Simulation summary

At the r²SCAN+rVV10 level, NaCl-type GaN with 16.7% Mg and 16.7% Sn substitution on the cation sublattice (relaxed lattice parameters and positions (zero stress), one Ga32Mg8Sn8N48 SQS, no configurational averaging) (remark: not checked against measurements) shows an a-axis lattice constant of 4.300 Å.
At the PBEsol level, h-BN-like GaN with 4.17% Cr substitution on the cation sublattice, layers constrained to be planar (relaxed lattice parameters and positions (zero stress), one Ga46Cr2N48 SQS, no configurational averaging) (remark: not checked against measurements) shows an a-axis lattice constant of 3.316 Å and a c-axis lattice constant of 4.686 Å.
At the r²SCAN level, GaN:Ca,Nb (33.3 and 16.7 cat%, respectively), layered hexagonal structure with the layers fixed flat (relaxed lattice parameters and positions (zero stress), one Ga24Ca16Nb8N48 SQS, no configurational averaging) (remark: not checked against measurements) shows an a-axis lattice constant of 3.707 Å and a c-axis lattice constant of 4.510 Å.
According to PBEsol, perovskite BaTiO3 with 2 K for Ba and 1 O vacancy per 8 formula units (minimum-energy configuration among those sampled, fully optimized, Cm symmetry, a ≤ b ≤ c in pseudocubic notation) (remark: not checked against measurements) has an a-axis lattice constant of 3.956 Å, a b-axis lattice constant of 3.956 Å, a c lattice parameter of 4.037 Å, a volume per f.u. of 63.19 Å³, a mean angle subtended at a shared anion by adjacent octahedral cations of 170.0 ° and a maximum angular distortion of the unit cell from 90° of 0.2 °.
According to PBEsol, wurtzite Zn0.67Mg0.33O with gallium substituted on 4.17% of cation sites and a compensating cation-vacancy concentration of 2.08% of cation sites (relaxed lattice parameters and positions (zero stress), one Zn29Mg16Ga2O48 SQS, no configurational averaging) (remark: not checked against measurements) has an a-axis lattice constant of 3.247 Å and a c-axis lattice constant of 5.169 Å.
According to r²SCAN, AlN:Zn,Zr (8.33 and 8.33 cat%, respectively), layered hexagonal structure with the layers fixed flat (Al40Zn4Zr4N48 SQS supercell, one configuration, coherent with wurtzite (0001) at -2% biaxial strain) (remark: not checked against measurements) has an a-axis lattice constant of 3.105 Å and a c-axis lattice constant of 4.719 Å.
At the LDA level, NaCl-type GaN with 4.17% Zn and 4.17% Sn substitution on the cation sublattice (relaxed lattice parameters and positions (zero stress), one Ga44Zn2Sn2N48 SQS, no configurational averaging) (remark: not checked against measurements) shows an a-axis lattice constant of 4.205 Å.
At the HSE06 level, polar Pca2₁ ZrO2 with cation-site fractions of 6.25% Ba and 12.5% Ta (relaxed lattice parameters and positions (zero stress), one Zr26Ta4Ba2O64 SQS, no configurational averaging) (remark: not checked against measurements) shows an a-axis lattice constant of 5.319 Å, a b lattice parameter of 5.098 Å and a c-axis lattice constant of 5.111 Å.
At the r²SCAN+rVV10 level, rs-Zn0.67Mg0.33O with 4.17 cation% Be (relaxed lattice parameters and positions (zero stress), one Zn30Mg16Be2O48 SQS, no configurational averaging) (remark: not checked against measurements) shows an a-axis lattice constant of 4.230 Å.
According to HSE06, polar Pca2₁ ZrO2 with cation-site fractions of 6.25% Sr and 12.5% Ta (relaxed lattice parameters and positions (zero stress), one Zr26Ta4Sr2O64 SQS, no configurational averaging) (remark: not checked against measurements) has an a-axis lattice constant of 5.290 Å, a b lattice parameter of 5.067 Å and a c-axis lattice constant of 5.120 Å.
At the LDA level, layered hexagonal (held flat) GaN with Gd on 33.3% of the cation sites (clamped to the wurtzite phase's (0001) plane at +1% biaxial strain, one quasi-random Ga32Gd16N48 cell) (remark: not checked against measurements) shows an a-axis lattice constant of 3.407 Å and a c-axis lattice constant of 5.097 Å.
At the r²SCAN+rVV10 level, Sr-doped polar orthorhombic Hf0.25Zr0.75O2 (Pca2₁) with Sr on 6.25% of cation sites and charge-compensating vacancies on 3.12% of O sites (relaxed lattice parameters and positions (zero stress), one Zr23Hf7Sr2O62 SQS, no configurational averaging) (remark: not checked against measurements) shows an a-axis lattice constant of 5.285 Å, a b lattice parameter of 5.055 Å and a c-axis lattice constant of 5.124 Å.
According to r²SCAN, Mg/Si co-doped zinc-blende Al0.67Sc0.33N (2.08% Mg and 2.08% Si, as fractions of cation sites) (relaxed lattice parameters and positions (zero stress), one Al30Sc16SiMgN48 SQS, no configurational averaging) (remark: not checked against measurements) has an a-axis lattice constant of 4.539 Å.
According to PBEsol, zinc blende GaN with Mg on 16.7% of the cation sites and Ta on 8.33% of the cation sites (stress-free, one quasi-random Ga36Mg8Ta4N48 cell) (remark: not checked against measurements) has an a-axis lattice constant of 4.563 Å.
At the r²SCAN+rVV10 level, polar orthorhombic (Pca21) Hf0.75Zr0.25O2 with Y on 12.5% of the cation sites and compensating vacancies on 3.12% of the O sites (stress-free, one quasi-random Hf21Zr7Y4O62 cell) shows an a-axis lattice constant of 5.251 Å, a b lattice parameter of 5.067 Å and a c-axis lattice constant of 5.116 Å.
At the r²SCAN+rVV10 level, AlN:B,Gd (12.5 and 12.5 cat%, respectively), layered hexagonal structure with the layers fixed flat (relaxed lattice parameters and positions (zero stress), one Al36B6Gd6N48 SQS, no configurational averaging) (remark: not checked against measurements) shows an a-axis lattice constant of 3.377 Å and a c-axis lattice constant of 4.315 Å.
According to r²SCAN, AlN:Li,V (8.33 and 8.33 cat%, respectively), layered hexagonal structure with the layers fixed flat (relaxed lattice parameters and positions (zero stress), one Al40Li4V4N48 SQS, no configurational averaging) (remark: not checked against measurements) has an a-axis lattice constant of 3.301 Å and a c-axis lattice constant of 4.172 Å.
At the r²SCAN+rVV10 level, Mg/Sn co-doped zinc-blende GaN (25% Mg and 25% Sn, as fractions of cation sites) (relaxed lattice parameters and positions (zero stress), one Ga24Mg12Sn12N48 SQS, no configurational averaging) (remark: not checked against measurements) shows an a-axis lattice constant of 4.649 Å.
According to LDA, layered-hexagonal AlN (constrained flat) with O at a 6.25% anion-site fraction and cation vacancies at a 2.08% cation-site fraction for charge balance (clamped to the wurtzite phase's (0001) plane at +1% biaxial strain, Al47N45O3 cell) (remark: not checked against measurements) has an a-axis lattice constant of 3.120 Å and a c-axis lattice constant of 4.286 Å.
According to r²SCAN, Sr/Sn co-doped zinc-blende GaN (16.7% Sr and 16.7% Sn, as fractions of cation sites) (relaxed lattice parameters and positions (zero stress), one Ga32Sr8Sn8N48 SQS, no configurational averaging) (remark: not checked against measurements) has an a-axis lattice constant of 4.741 Å.